Simulation summary

* PbGeS$_2$, 2D sheet: DFT (LDA) (remark: doubtful: the cell and its end members may not have kept one structure) energy of mixing from PbS and GeS as such sheets 29.70 meV/atom